Zn2AlSbSe2 [Imm2] | DFT-r2SCAN | bulk modulus B 58 GPa
Zr2VAl3 [P63/mmc] | DFT-r2SCAN | bulk modulus B 119 GPa
Hf3Pb2C2 [P-6m2] | DFT-r2SCAN | bulk modulus B 112 GPa
VCoP [Pnma] | DFT-r2SCAN | bulk modulus B 213 GPa
MgZn2O3 [Cmc21] | r²SCAN+rVV10 | bulk modulus B 144 GPa
ZrSiP [P4/nmm] | DFT-r2SCAN | bulk modulus B 134 GPa
Nd3MnSi5 [P-62m] | DFT-r2SCAN | bulk modulus B 93 GPa
Bi2W4Se5S3Br3Cl3 [P3] | DFT-r2SCAN | bulk modulus B 22 GPa
GdAg15Hg8CdGe7Te16Se16 [P1] | r²SCAN+rVV10 | bulk modulus B 35 GPa
PdP4F12 [I-43m] | r²SCAN+rVV10 | bulk modulus B 13 GPa
Pt4Zn11Al [I4/mmm] | DFT-PBEsol | bulk modulus B 151 GPa
AlTi2Se4 [Fd-3m] | r²SCAN+rVV10 | bulk modulus B 81 GPa
B8SbAs5P2 [Pm] | DFT-r2SCAN | bulk modulus B 142 GPa
CaPtSn [Pnma] | DFT-r2SCAN | bulk modulus B 89 GPa
Li6Bi7Te14 [R-3] | r²SCAN+rVV10 | bulk modulus B 32 GPa
ordered LiSn0.5Ge0.5S2 [Cm] | DFT-r2SCAN | bulk modulus B 31 GPa
CdGe2O5 [Pbam] | DFT-r2SCAN | bulk modulus B 180 GPa
LiCuSiS3 [P21] | r²SCAN+rVV10 | bulk modulus B 61 GPa
Th2O2S [P-3m1] | DFT-r2SCAN | bulk modulus B 149 GPa
Sr5Ta6O20 [P-1] | DFT-r2SCAN | bulk modulus B 117 GPa
LaPaAl8C8 [P-1] | DFT-r2SCAN | bulk modulus B 168 GPa
Ru4Si7 [R3] | DFT-r2SCAN | bulk modulus B 162 GPa
ScHf6TaGe16 [C2] | DFT-PBEsol | bulk modulus B 123 GPa
Ti2Mo7CuGe5C6 [P31m] | DFT-r2SCAN | bulk modulus B 189 GPa